Compound; Space group; Method; DOS at the Fermi level [per eV per atom]
LiCr2TiSe6; P-3m1; r²SCAN+rVV10; 0.30
Zr2Ni7; C2/m; r²SCAN; 0.79
Zr4ON3; Cmmm; r²SCAN; 0.34
Ba3PtAs4; Immm; r²SCAN+rVV10; 0.23